Within WC, the (100) surface of alpha-TiO (space group C2/m) (12.3 Å film) is found to have an average DOS within approximately ±0.2 eV of the Fermi level of 0.603 states/eV per atom.
A two-dimensional (2D) nanosheet of Bi3SbSe2Te4 was studied in DFT (PBEsol), where its unit-cell parameter a equals 4.234 Å, its lattice parameter b equals 7.349 Å and its separation of the outermost nuclei along the surface normal equals 7.349 Å.
niobium monophosphide (space group P-6m2, hexagonal) was studied in DFT (PBEsol) (remark: doubtful), where its average DOS within approximately ±0.2 eV of the Fermi level equals 0.275 states/eV per atom.
Within DFT (PBE), Mg at the Na position (MgNa) (13-fold site) in Na2BaSi4 (space group Ima2, orthorhombic) (1/8 substitution) (remark: doubtful) is found to have a total spin magnetic moment of the cell of 0.111 μB and a largest atomic spin magnetic moment of 0.008 μB.